[RPBE//rev-vdW-DF2] acac ligand detachment from Ru(acac)3* to give Ru(acac)2* + acac* on Ru(0001) with H preadsorbed at 7.5 × 10¹⁴ atoms/cm², 1.59 nm² cell, acac: acetylacetonate (remark: DFT didn't follow the whole path; the clean surface's value is doubtful): TS energy shift, covered minus clean surface, gas-referenced = 0.44 eV